r2SCAN+rVV10 predicts that monoclinic BaRb2Cs3Br6 (space group C2/m) has a cell volume per atom of 42.8 Å^3/atom.

r2SCAN+U gives tetragonal MnMg2F6 (space group P42/mnm) a cell volume per atom of 11.6 Å^3/atom.

r2SCAN+rVV10 gives monoclinic ZnKAsTe3 (space group P21/m) a cell volume per atom of 31.7 Å^3/atom.

r²SCAN gives rhombohedral Au3Sc4Ge (space group R-3m) a cell volume per atom of 19.3 Å^3/atom.

r²SCAN predicts that orthorhombic Zn2Au5Ca (space group Immm) has a cell volume per atom of 19.3 Å^3/atom.

r²SCAN gives Zr4C2BiP (space group P-6m2) a cell volume per atom of 17.3 Å^3/atom.

r²SCAN predicts that orthorhombic In5Rh6Ca (space group Cmmm) has a cell volume per atom of 16.8 Å^3/atom.

r2SCAN+rVV10 predicts that triclinic InZnBr3 (space group P1) has a cell volume per atom of 31.0 Å^3/atom.

r2SCAN+rVV10 predicts that monoclinic Zr2LiTe4 (space group C2/m) has a cell volume per atom of 27.6 Å^3/atom.

r²SCAN predicts that orthorhombic Bi2Pd8S (space group Immm) has a cell volume per atom of 17.1 Å^3/atom.

r²SCAN predicts that Zr2MnIr2CuAl2 (space group P-4m2) has a cell volume per atom of 15.8 Å^3/atom.

r²SCAN gives orthorhombic Au3Pd2Ca8 (space group Cmmm) a cell volume per atom of 27.7 Å^3/atom.